{"formula": "Zr2SiGeO8", "sg": "Pmmm", "case": "-1.5% biaxial strain in (010), no Poisson relaxation", "xc": "DFT-PBEsol", "hole effective mass (harmonic mean over directions) [m₀]": 2.305, "E_strained − E_unstrained [meV/atom]": 9.827, "mean in-plane stress (negative in compression) [GPa]": -9.836}
{"formula": "hafnium(IV) sulfide (HfS2)", "sg": "Pa-3", "experiment": "HfS2 (hexagonal, P-3m1): density 6.03 g/cm³ (theoretical density)", "xc": "PBE+D3(BJ)", "ρ [g/cc]": 6.625, "average nearest-neighbor distance ⟨d_NN⟩ [angstrom]": 2.554, "lattice parameter a [angstrom]": 6.242, "d_min(Hf–any atom) [angstrom]": 2.554}
{"formula": "IrCoSi4", "sg": "R-3m", "xc": "DFT-PBEsol", "density of states N(E) averaged over approximately E_F ± 0.2 eV [states/eV per atom]": 0.339}
{"formula": "Ti2CN", "sg": "Pmm2", "case": "-0.8% [010] uniaxial strain", "xc": "DFT-PBE", "average volume per atom [Å³ per atom]": 10}